Calculated properties

Calculations on one Ir adatom on free-standing monolayer 1H-MoS2 with three vacant S columns around one ring (most stable binding configuration) with r2SCAN+rVV10 yield a distance from the sheet's mid-plane of 0.68 Å, a Bader charge of Ir of -0.75 e, a Hirshfeld moment of Ir of 0.08 μB, a net spin moment of 1 μB and a shortest Ir-Mo distance of 2.34 Å.
Calculations on single V atom on freestanding monolayer 1H-MoS2 with one Mo and its six coordinating S atoms removed (in its adsorbed configuration) with r2SCAN+rVV10 (remark: this method missed its lab check) yield a distance from the sheet's mid-plane of 0.00 Å.
Calculations on single Ag atom on freestanding graphene containing a C monovacancy at 2% biaxial tension (in its adsorbed configuration) with r2SCAN+rVV10 (remark: this method missed its lab check) yield a distance from the sheet's mid-plane of 1.52 Å.
Calculations on one Cd atom on defect-free freestanding single-layer 1H-MoSe2 (in its adsorbed configuration) with r2SCAN+rVV10 (remark: this method missed its lab check) yield a distance from the sheet's mid-plane of 4.53 Å.
With r2SCAN+rVV10, we obtain for single Nb atom on suspended graphene with a hexavacancy (one C6 ring missing) whose 6 rim atoms are each saturated with one H (transition state for permeation through the layer) (remark: the highest hop lies on one face, not in the crossing) a distance from the sheet's mid-plane of 1.25 Å, a Bader charge of Nb of 1.19 e, a Hirshfeld moment of Nb of 1.19 μB, a net spin moment of 1 μB, a shortest Nb-H distance of 1.81 Å and a shortest Nb-C distance of 2.02 Å.
With rev-vdW-DF2, we obtain for one Au atom on free-standing monolayer 1H-TaS2 with one Ta vacancy (at its deepest site) a distance from the sheet's mid-plane of 0.23 Å, a Bader charge of Au of 0.17 e, a Hirshfeld moment of Au of 0.00 μB, a net spin moment of 0 μB, a shortest Au-S distance of 2.41 Å and a shortest Au-Ta distance of 3.00 Å.
Calculations on isolated Ga atom on a suspended pristine 1T-ZrS2 monolayer (transition state for permeation through the layer) with r2SCAN+rVV10 yield a distance from the sheet's mid-plane of 0.21 Å, a Bader charge of Ga of 0.93 e, a shortest Ga-S distance of 2.18 Å, a shortest Ga-Zr distance of 2.56 Å and a deformation energy of the sheet of 4.69 eV.
With r2SCAN+rVV10, we obtain for one Ag adatom on free-standing monolayer 1H-MoS2 with three vacant S columns around one ring (transition state for permeation through the layer) a distance from the sheet's mid-plane of 0.00 Å, a Bader charge of Ag of -0.52 e, a Hirshfeld moment of Ag of 0.18 μB, a net spin moment of 3 μB, a shortest Ag-Mo distance of 2.50 Å and a deformation energy of the sheet of 2.66 eV.
Calculations on one Li adatom on free-standing monolayer 1H-MoS2 with two S vacancies, one per face at the closest possible separation, under 2% biaxial tensile strain (in its adsorbed configuration) with r2SCAN+rVV10 (remark: this method missed its lab check) yield a distance from the sheet's mid-plane of 2.52 Å.
Calculations on one Rh atom on free-standing pristine monolayer 1H-MoS2, at 2% biaxial tension (at the transition state for passing through) with r2SCAN+rVV10 yield a distance from the sheet's mid-plane of 1.02 Å, a Bader charge of Rh of 0.16 e, a Hirshfeld moment of Rh of 0.12 μB, a net spin moment of 1 μB, a shortest Rh-S distance of 2.25 Å and a shortest Rh-Mo distance of 2.50 Å.
With r2SCAN+rVV10, we obtain for isolated Re atom on a suspended pristine 1T-TiS2 monolayer (in its adsorbed configuration) (remark: this method missed its lab check) a distance from the sheet's mid-plane of 1.97 Å.
Calculations on one Zr atom on free-standing monolayer 1H-MoS2 with a 21.8° tilt boundary of pentagons and heptagons, with S-S bonds (where it lands) with r2SCAN+rVV10 (remark: this method missed its lab check) yield a distance from the sheet's mid-plane of 2.13 Å.
Calculations on one Bi atom on defect-free freestanding single-layer 1H-WS2 (in its adsorbed configuration) with r2SCAN+rVV10 (remark: this method missed its lab check) yield a distance from the sheet's mid-plane of 4.69 Å.
Calculations on single Sr atom on freestanding pristine hexagonal bilayer SiO2 (transition state for permeation through the layer) with r2SCAN+rVV10 yield a distance from the sheet's mid-plane of 0.00 Å, a Bader charge of Sr of 1.28 e, a Hirshfeld moment of Sr of 0.24 μB, a net spin moment of 0 μB, a shortest Sr-O distance of 2.88 Å and a shortest Sr-Si distance of 3.46 Å.
Calculations on Pd/1H-MoS2 free-standing monolayer with a four-S vacancy cluster made of two adjacent empty columns (one Pd atom) (in its adsorbed configuration) with r2SCAN+rVV10 (remark: this method missed its lab check) yield a distance from the sheet's mid-plane of 1.99 Å.
With r2SCAN+rVV10, we obtain for single tungsten atom on free-standing monolayer 1H-MoS2 with O in place of both S atoms of one column (transition state for permeation through the layer) a distance from the sheet's mid-plane of 0.94 Å, a Bader charge of W of 1.55 e, a Hirshfeld moment of W of 0.00 μB, a net spin moment of 0 μB, a shortest W-O distance of 1.88 Å and a shortest W-S distance of 2.38 Å.
With r2SCAN+rVV10, we obtain for one Y atom on free-standing pristine hexagonal bilayer SiO2 (at the transition state for passing through) (remark: the path didn't fully converge) a distance from the sheet's mid-plane of 0.01 Å, a Bader charge of Y of 0.84 e, a Hirshfeld moment of Y of 0.65 μB, a net spin moment of 1 μB, a shortest Y-O distance of 2.65 Å and a shortest Y-Si distance of 3.13 Å.
Calculations on a single Y atom on free-standing graphene with a double vacancy in its 555-777 reconstruction (transition state for permeation through the layer) with r2SCAN+rVV10 (remark: an electronic state is unsure) yield a distance from the sheet's mid-plane of 0.08 Å, a Bader charge of Y of 1.90 e, a shortest Y-C distance of 2.10 Å and a deformation energy of the sheet of 10.48 eV.
With r2SCAN+rVV10, we obtain for isolated Hf atom on a suspended pristine 1T-ZrS2 monolayer (transition state for permeation through the layer) a distance from the sheet's mid-plane of 0.43 Å, a Bader charge of Hf of 1.88 e, a shortest Hf-S distance of 2.44 Å, a shortest Hf-Zr distance of 2.78 Å and a deformation energy of the sheet of 5.77 eV.
With r2SCAN+rVV10, we obtain for one V atom on defect-free freestanding single-layer 1H-WSe2 (transition state for permeation through the layer) (remark: the top is a crossing of two electronic states) a distance from the sheet's mid-plane of 1.94 Å, a Bader charge of V of 1.00 e, a shortest V-Se distance of 2.29 Å, a shortest V-W distance of 2.34 Å and a deformation energy of the sheet of 4.41 eV.
With r2SCAN+rVV10, we obtain for one Al atom on free-standing monolayer 1T-TiS2 with two S vacancies, one in each face and as close as they can be (where it lands) (remark: this method missed its lab check) a distance from the sheet's mid-plane of 2.93 Å.
Calculations on individual Ru atom on a free-standing 1H-MoSe2 membrane with a single-atom Mo vacancy (in its adsorbed configuration) with r2SCAN+rVV10 (remark: this method missed its lab check) yield a distance from the sheet's mid-plane of 0.00 Å.
Calculations on one Nb atom on free-standing monolayer 1H-MoS2 with a vacancy of one Mo and all its six S neighbours (where it lands) with r2SCAN+rVV10 (remark: this method missed its lab check) yield a distance from the sheet's mid-plane of 0.63 Å.
With r2SCAN+rVV10, we obtain for single Sr atom on suspended graphene with a hexavacancy (one C6 ring missing) whose 6 rim atoms are each saturated with one H (transition state for permeation through the layer) a distance from the sheet's mid-plane of 0.01 Å, a Bader charge of Sr of 1.51 e, a shortest Sr-H distance of 2.28 Å, a shortest Sr-C distance of 2.79 Å and a deformation energy of the sheet of 2.11 eV.